First-principles data

film of Co₂Si (001) (Pnma) on MgPdF₆ (01-12) (R-3)
functional: r²SCAN+rVV10
remark: this method failed a lab check: work of separation
work of separation W_sep: 2.88 J/m2

Pnma Ca2SiO4(010) on Fm-3m HfO2(110)
functional: r²SCAN+rVV10
work of separation W_sep: 1.93 J/m2
shortest nearest-neighbour distance across the interface: 2.01 Å
interface dipole Δ: -0.73 eV

film of GeO₂ (110) (P4₂/mnm) on AgCoO₂ (10-10) (P6₃/mmc)
functional: r²SCAN+rVV10
work of separation W_sep: 0.48 J/m2
shortest nearest-neighbour distance across the interface: 2.54 Å
interface dipole Δ: 0.47 eV

film of NbPd₃ (001) (I4/mmm) on NbAu₂ (11-20) (P6/mmm)
functional: r²SCAN+rVV10
work of separation W_sep: 4.52 J/m2
shortest nearest-neighbour distance across the interface: 2.71 Å
contact potential difference V_CPD: -0.34 eV

film of Ta₂C (0001) (P-3m1) on MgB₇ (001) (Imma)
functional: r²SCAN+rVV10
remark: this method failed a lab check: work of separation
work of separation W_sep: 3.88 J/m2

Be (0001)/WO₃ (−101) interface
functional: r²SCAN+rVV10
remark: this method failed its lab check
work of separation W_sep: 1.09 J/m2
work of adhesion (capped at twice the metal surface energy): 1.09 J/m2
contact angle θ: 117 degrees

film of PtSb (10-10) (P6₃/mmc) on ZnS (100) (F-43m)
functional: r²SCAN+rVV10
remark: this method failed a lab check: work of separation
work of separation W_sep: 0.76 J/m2

film of GaTe (20-1) (C2/m) on CaCd₂Sb₂ (0001) (P-3m1)
functional: r²SCAN+rVV10
work of separation W_sep: 0.29 J/m2
shortest nearest-neighbour distance across the interface: 3.05 Å
interface dipole Δ: -0.31 eV

film of InN (11-20) (P6₃mc) on CoCr₂O₄ (100) (Fd-3m)
functional: r²SCAN+rVV10
work of separation W_sep: 2.50 J/m2
shortest nearest-neighbour distance across the interface: 1.90 Å
interface dipole Δ: -1.08 eV

film of MgAu (110) (Pm-3m) on MgF₂ (110) (P4₂/mnm)
functional: r²SCAN+rVV10
remark: this method failed a lab check: work of separation
work of separation W_sep: 0.60 J/m2

Fm-3m TbAs(100) on C2/c V2Se9(110)
functional: r²SCAN+rVV10
remark: this method failed a lab check: work of separation
work of separation W_sep: 0.68 J/m2

film of SrSn₂As₂ (0001) (R-3m) on MgF₂ (100) (P4₂/mnm)
functional: r²SCAN+rVV10
remark: this method failed a lab check: work of separation
work of separation W_sep: 0.18 J/m2

P21/m MoTe2(001) on P63/mmc Tm(0001)
functional: r²SCAN+rVV10
work of separation W_sep: 2.32 J/m2
shortest nearest-neighbour distance across the interface: 2.95 Å
contact potential difference V_CPD: 1.41 eV

film of TaN (10-10) (P-6m2) on Si₃Ge (210) (P-4m2) [diamond structure (310)]
functional: r²SCAN+rVV10
remark: this method failed a lab check: work of separation
work of separation W_sep: 1.31 J/m2

film of Ga₂Te₅ (121) (I4/m) on AuBr (001) (P4₂/ncm)
functional: r²SCAN+rVV10
work of separation W_sep: 0.20 J/m2
shortest nearest-neighbour distance across the interface: 3.47 Å
interface dipole Δ: 0.02 eV

film of CdTe (110) (F-43m) on CaCl₂ (110) (Pnnm)
functional: r²SCAN+rVV10
work of separation W_sep: 0.21 J/m2
shortest nearest-neighbour distance across the interface: 2.76 Å
interface dipole Δ: -0.28 eV